Calculated properties

Formula, Space group, System, Functional, Remark, Work function φ [eV]
V₄Rh₅, -, "slab model of the (100) surface, around 8 Å thick, {110} surface in the parent cubic setting, substitutional Ir on the outermost Rh sites", rev-vdW-DF2, -, 4.9
CrNi₄, I4/m, "(100) facet, 8.3 Å slab", mBEEF, doubtful, 4.7